Computed values

Formula & Case & Functional & Remark & log10 of the uptake selectivity for Ru(0001) over SiO$_2$ (ratio of rates) at 250 °C \\
\hline
Ru(0001) (clean) vs. a-SiO$_2$ (4.1 OH nm⁻²) & initial uptake of bis(ethylcyclopentadienyl)ruthenium after the inhibitor 1,3-dimethylimidazol-2-ylidene (100 Pa; a full layer wherever it stays), precursor at 10 Pa & transition-state theory on r2SCAN+rVV10 (no better than guessing on published processes) & this method missed its lab check on sticking probabilities; first steps on ideal surfaces, not a film's selectivity; one patch of a glass that a learned potential made; the slab has a lower form; this approach missed its lab check on selectivity; uptake on Ru(0001) is rough; uptake on SiO2 is rough & -2.7 \\